Relaxed structures from a DFT study of AlCl3 adsorbed on Al/Rh-terminated RhAl(110) precovered with 15.8 Rh per nm²

They can include metastable forms and reference structures, such as a clean host or a free molecule. Learned potentials proposed many of the starting structures, and made any amorphous part.

A slab (Al33Cl3Rh48), relaxed in rev-vdW-DF2 with the first 32 atoms held:
84
Lattice="10.3569 0 0 -3.4523 9.7646 0 0 0 25" pbc="T T F"
Rh 0.863 1.221 6
Al 3.452 1.221 6
Rh 6.042 1.221 6
Al 8.631 1.221 6
Al 0 3.662 6
Rh 2.589 3.662 6
Al 5.178 3.662 6
Rh 7.768 3.662 6
Rh -0.863 6.103 6
Al 1.726 6.103 6
Rh 4.315 6.103 6
Al 6.905 6.103 6
Al -1.726 8.544 6
Rh 0.863 8.544 6
Al 3.452 8.544 6
Rh 6.042 8.544 6
Al 0 0 8.114
Rh 2.589 0 8.114
Al 5.178 0 8.114
Rh 7.768 0 8.114
Rh -0.863 2.441 8.114
Al 1.726 2.441 8.114
Rh 4.315 2.441 8.114
Al 6.905 2.441 8.114
Al -1.726 4.882 8.114
Rh 0.863 4.882 8.114
Al 3.452 4.882 8.114
Rh 6.042 4.882 8.114
Rh -2.589 7.324 8.114
Al 0 7.324 8.114
Rh 2.589 7.324 8.114
Al 5.179 7.324 8.114
Rh 0.88 1.213 10.213
Al 3.461 1.206 10.242
Rh 6.044 1.219 10.214
Al 8.641 1.213 10.217
Al -0.017 3.644 10.178
Rh 2.572 3.659 10.187
Al 5.167 3.659 10.199
Rh 7.74 3.663 10.191
Rh -0.868 6.107 10.187
Rh 4.32 6.108 10.193
Rh 0.886 8.536 10.245
Al 3.477 8.538 10.234
Rh 6.07 8.536 10.232
Al 1.737 6.122 10.255
Al 6.915 6.117 10.27
Al -1.7 8.528 10.258
Rh 4.282 2.492 12.249
Rh 9.463 2.461 12.232
Rh 0.736 4.872 12.198
Rh 7.797 0.005 12.25
Al 3.32 4.861 12.342
Rh 5.942 4.887 12.284
Al 8.497 4.854 12.34
Rh 2.721 7.335 12.323
Rh -0.833 9.723 12.318
Al 0.063 0.02 12.429
Al 1.701 2.434 12.427
Al 6.873 2.439 12.416
Rh -2.491 7.321 12.351
Al 5.23 0.012 12.451
Al 5.341 7.347 12.514
Al 0.154 7.348 12.565
Rh -0.843 5.829 14.308
Rh 4.339 5.852 14.316
Rh 6.673 0.962 14.447
Rh 0.389 3.439 14.441
Rh 2.967 3.433 14.396
Rh 8.153 3.403 14.371
Rh 1.75 5.756 14.447
Rh 1.492 0.993 14.473
Rh 4.112 1.005 14.479
Rh 9.27 0.989 14.458
Rh 5.545 3.359 14.481
Rh 1.901 8.383 14.578
Rh 7.023 8.419 14.598
Rh 4.486 8.467 14.557
Rh 6.901 5.666 14.706
Rh -0.637 8.497 14.697
Al -2.199 7.209 16.404
Cl 7.318 5.277 17.101
Cl -0.209 7.75 17.152
Cl 6.739 8.756 17.157

A slab (Al33Cl3Rh48), relaxed in rev-vdW-DF2 with the first 32 atoms held:
84
Lattice="10.3569 0 0 -3.4523 9.7646 0 0 0 25" pbc="T T F"
Rh 0.863 1.221 6
Al 3.452 1.221 6
Rh 6.042 1.221 6
Al 8.631 1.221 6
Al 0 3.662 6
Rh 2.589 3.662 6
Al 5.178 3.662 6
Rh 7.768 3.662 6
Rh -0.863 6.103 6
Al 1.726 6.103 6
Rh 4.315 6.103 6
Al 6.905 6.103 6
Al -1.726 8.544 6
Rh 0.863 8.544 6
Al 3.452 8.544 6
Rh 6.042 8.544 6
Al 0 0 8.114
Rh 2.589 0 8.114
Al 5.178 0 8.114
Rh 7.768 0 8.114
Rh -0.863 2.441 8.114
Al 1.726 2.441 8.114
Rh 4.315 2.441 8.114
Al 6.905 2.441 8.114
Al -1.726 4.882 8.114
Rh 0.863 4.882 8.114
Al 3.452 4.882 8.114
Rh 6.042 4.882 8.114
Rh -2.589 7.324 8.114
Al 0 7.324 8.114
Rh 2.589 7.324 8.114
Al 5.179 7.324 8.114
Rh 0.875 1.21 10.206
Al 3.467 1.208 10.217
Rh 6.052 1.216 10.207
Al 8.641 1.215 10.212
Al 5.167 3.65 10.188
Al -0.011 3.661 10.202
Rh 2.564 3.665 10.188
Rh 7.747 3.672 10.192
Rh -0.859 6.103 10.208
Rh 4.317 6.106 10.185
Rh 0.889 8.531 10.24
Al 3.473 8.53 10.235
Rh 6.066 8.537 10.237
Al 1.726 6.115 10.271
Al 6.923 6.124 10.266
Al -1.697 8.527 10.258
Rh 4.288 2.468 12.238
Rh 9.455 2.454 12.214
Rh 5.931 4.887 12.235
Rh 2.642 0.011 12.265
Rh 7.784 0.006 12.251
Al 3.319 4.848 12.321
Rh 0.753 4.891 12.302
Rh -2.466 7.323 12.348
Rh 2.708 7.318 12.326
Al 0.076 0 12.433
Al 5.239 0.012 12.438
Al 1.704 2.443 12.374
Al 6.871 2.452 12.412
Al 8.504 4.846 12.389
Al 5.349 7.347 12.507
Al 0.16 7.359 12.602
Rh 2.935 3.421 14.349
Rh 4.337 5.84 14.274
Rh 1.472 1.002 14.425
Rh 6.655 1.003 14.446
Rh 9.25 0.96 14.425
Rh 8.118 3.397 14.403
Rh -0.837 5.826 14.41
Rh 4.075 0.978 14.461
Rh 0.349 3.328 14.516
Rh 5.527 3.421 14.456
Rh 4.453 8.479 14.526
Rh 6.877 5.719 14.574
Rh 1.783 5.822 14.62
Rh 1.866 8.441 14.577
Rh 6.984 8.431 14.666
Rh -0.695 8.508 14.673
Cl -2.073 6.986 16.163
Al 0.291 4.69 16.472
Cl 2.039 5.993 17.036
Cl -0.787 4.204 18.22

A slab (Al33Cl3Rh48), relaxed in rev-vdW-DF2 with the first 32 atoms held:
84
Lattice="10.3569 0 0 -3.4523 9.7646 0 0 0 25" pbc="T T F"
Rh 0.863 1.221 6
Al 3.452 1.221 6
Rh 6.042 1.221 6
Al 8.631 1.221 6
Al 0 3.662 6
Rh 2.589 3.662 6
Al 5.178 3.662 6
Rh 7.768 3.662 6
Rh -0.863 6.103 6
Al 1.726 6.103 6
Rh 4.315 6.103 6
Al 6.905 6.103 6
Al -1.726 8.544 6
Rh 0.863 8.544 6
Al 3.452 8.544 6
Rh 6.042 8.544 6
Al 0 0 8.114
Rh 2.589 0 8.114
Al 5.178 0 8.114
Rh 7.768 0 8.114
Rh -0.863 2.441 8.114
Al 1.726 2.441 8.114
Rh 4.315 2.441 8.114
Al 6.905 2.441 8.114
Al -1.726 4.882 8.114
Rh 0.863 4.882 8.114
Al 3.452 4.882 8.114
Rh 6.042 4.882 8.114
Rh -2.589 7.324 8.114
Al 0 7.324 8.114
Rh 2.589 7.324 8.114
Al 5.179 7.324 8.114
Rh 0.871 1.217 10.214
Al 3.469 1.214 10.216
Rh 6.054 1.213 10.209
Al 8.646 1.22 10.229
Al 5.16 3.64 10.184
Al -0.015 3.657 10.189
Rh 2.56 3.665 10.201
Rh 7.747 3.666 10.196
Rh -0.861 6.109 10.192
Rh 4.306 6.107 10.191
Al -1.696 8.536 10.232
Rh 0.893 8.53 10.238
Al 3.473 8.527 10.246
Rh 6.068 8.539 10.234
Al 1.733 6.12 10.28
Al 6.918 6.121 10.256
Rh 2.64 0.01 12.24
Rh 4.295 2.442 12.247
Rh 5.901 4.87 12.21
Rh 7.791 0.005 12.254
Rh -0.883 2.494 12.251
Al 3.301 4.826 12.35
Rh 0.715 4.878 12.271
Rh -2.443 7.34 12.324
Al 0.07 0.009 12.436
Al 1.71 2.437 12.423
Al 6.888 2.444 12.423
Al 8.484 4.86 12.376
Rh 2.703 7.335 12.377
Al 5.348 7.341 12.474
Al 1.798 9.751 12.455
Al 0.168 7.325 12.555
Rh 4.384 5.829 14.264
Rh 3.021 3.35 14.405
Rh 5.604 3.432 14.444
Rh 8.176 3.391 14.424
Rh 6.955 5.739 14.445
Rh -0.801 5.766 14.411
Rh 1.522 0.937 14.451
Rh 4.114 0.912 14.459
Rh 6.705 0.994 14.469
Rh 9.303 0.957 14.456
Rh 0.417 3.341 14.466
Rh 4.528 8.464 14.525
Rh 1.819 5.673 14.585
Rh -0.692 8.439 14.573
Rh 7.066 8.37 14.567
Rh 1.949 8.4 14.699
Al 0.665 6.982 16.383
Cl 2.189 5.381 16.964
Cl -1.262 6.189 17.059
Cl 1.514 8.806 17.283

A slab (Al33Cl3Rh48), relaxed in rev-vdW-DF2 with the first 32 atoms held:
84
Lattice="10.3569 0 0 -3.4523 9.7646 0 0 0 25" pbc="T T F"
Rh 0.863 1.221 6
Al 3.452 1.221 6
Rh 6.042 1.221 6
Al 8.631 1.221 6
Al 0 3.662 6
Rh 2.589 3.662 6
Al 5.178 3.662 6
Rh 7.768 3.662 6
Rh -0.863 6.103 6
Al 1.726 6.103 6
Rh 4.315 6.103 6
Al 6.905 6.103 6
Al -1.726 8.544 6
Rh 0.863 8.544 6
Al 3.452 8.544 6
Rh 6.042 8.544 6
Al 0 0 8.114
Rh 2.589 0 8.114
Al 5.178 0 8.114
Rh 7.768 0 8.114
Rh -0.863 2.441 8.114
Al 1.726 2.441 8.114
Rh 4.315 2.441 8.114
Al 6.905 2.441 8.114
Al -1.726 4.882 8.114
Rh 0.863 4.882 8.114
Al 3.452 4.882 8.114
Rh 6.042 4.882 8.114
Rh -2.589 7.324 8.114
Al 0 7.324 8.114
Rh 2.589 7.324 8.114
Al 5.179 7.324 8.114
Rh 0.876 1.216 10.218
Al 3.466 1.205 10.229
Rh 6.048 1.214 10.212
Al 8.645 1.222 10.22
Al -0.021 3.649 10.193
Al 5.161 3.641 10.193
Rh 2.564 3.657 10.191
Rh 7.745 3.663 10.195
Rh -0.865 6.111 10.183
Rh 4.311 6.108 10.186
Al -1.691 8.537 10.248
Rh 0.89 8.535 10.243
Al 3.475 8.535 10.249
Rh 6.069 8.542 10.234
Al 1.732 6.123 10.265
Al 6.919 6.119 10.251
Rh 0.714 4.879 12.21
Rh 5.918 4.888 12.22
Rh 7.801 0.028 12.252
Rh 4.28 2.443 12.254
Rh 9.464 2.469 12.262
Al 3.323 4.838 12.313
Rh -2.457 7.314 12.316
Rh -0.81 9.749 12.305
Al 0.072 0.013 12.435
Al 1.698 2.447 12.429
Al 6.876 2.451 12.423
Al 8.494 4.847 12.373
Rh 2.691 7.346 12.35
Al 5.337 7.346 12.468
Al 1.798 9.75 12.481
Al 0.17 7.363 12.606
Rh 4.363 5.819 14.277
Rh 3.001 3.408 14.396
Rh 8.166 3.398 14.421
Rh -0.782 5.812 14.356
Rh 4.115 0.946 14.485
Rh 1.496 0.984 14.472
Rh 6.694 0.988 14.462
Rh 9.283 0.96 14.467
Rh 0.414 3.402 14.469
Rh 5.59 3.412 14.455
Rh 1.809 5.69 14.521
Rh 6.931 5.745 14.482
Rh 4.51 8.447 14.509
Rh 7.049 8.4 14.545
Rh 1.942 8.356 14.728
Rh -0.696 8.494 14.69
Cl -1.123 6.971 16.613
Al 1.172 6.58 16.679
Cl 1.867 8.659 17.175
Cl 1.514 5.29 18.322

A slab (Al33Cl3Rh48), relaxed in rev-vdW-DF2 with the first 32 atoms held:
84
Lattice="10.3569 0 0 -3.4523 9.7646 0 0 0 25" pbc="T T F"
Rh 0.863 1.221 6
Al 3.452 1.221 6
Rh 6.042 1.221 6
Al 8.631 1.221 6
Al 0 3.662 6
Rh 2.589 3.662 6
Al 5.178 3.662 6
Rh 7.768 3.662 6
Rh -0.863 6.103 6
Al 1.726 6.103 6
Rh 4.315 6.103 6
Al 6.905 6.103 6
Al -1.726 8.544 6
Rh 0.863 8.544 6
Al 3.452 8.544 6
Rh 6.042 8.544 6
Al 0 0 8.114
Rh 2.589 0 8.114
Al 5.178 0 8.114
Rh 7.768 0 8.114
Rh -0.863 2.441 8.114
Al 1.726 2.441 8.114
Rh 4.315 2.441 8.114
Al 6.905 2.441 8.114
Al -1.726 4.882 8.114
Rh 0.863 4.882 8.114
Al 3.452 4.882 8.114
Rh 6.042 4.882 8.114
Rh -2.589 7.324 8.114
Al 0 7.324 8.114
Rh 2.589 7.324 8.114
Al 5.179 7.324 8.114
Rh 0.871 1.215 10.214
Al 3.472 1.218 10.217
Rh 6.056 1.21 10.225
Al 8.636 1.204 10.233
Al -0.022 3.642 10.193
Al 5.158 3.639 10.187
Rh 2.567 3.661 10.195
Rh 7.743 3.66 10.191
Rh -0.868 6.107 10.18
Rh 4.311 6.11 10.188
Al -1.695 8.54 10.235
Rh 0.899 8.542 10.231
Rh 6.065 8.542 10.248
Al 1.744 6.124 10.254
Al 6.915 6.119 10.256
Al 3.481 8.542 10.266
Rh 2.643 0.014 12.244
Rh 9.448 2.449 12.245
Rh 0.741 4.886 12.206
Rh 5.904 4.87 12.208
Rh 7.799 -0.001 12.336
Rh 4.292 2.443 12.254
Al 8.49 4.837 12.347
Rh -2.449 7.334 12.325
Al 1.7 2.442 12.424
Al 6.876 2.436 12.444
Al 3.313 4.834 12.357
Al 0.156 7.338 12.444
Rh 2.709 7.342 12.359
Al 5.335 7.341 12.489
Al 1.819 9.744 12.535
Al -3.373 9.759 12.453
Rh -0.776 5.834 14.282
Rh 4.388 5.836 14.29
Rh 3.029 3.373 14.418
Rh 8.198 3.415 14.417
Rh 6.983 5.753 14.441
Rh 1.59 0.963 14.468
Rh 4.178 0.969 14.502
Rh 9.393 0.993 14.475
Rh 0.436 3.394 14.453
Rh 5.616 3.449 14.453
Rh 1.795 5.657 14.484
Rh -0.611 8.458 14.509
Rh 6.788 1.014 14.606
Rh 7.16 8.384 14.609
Rh 4.627 8.456 14.645
Rh 1.895 8.232 14.714
Al 3.174 9.198 16.637
Cl 4.927 7.995 17.19
Cl 6.707 1.514 17.259
Cl 1.316 8.214 17.262
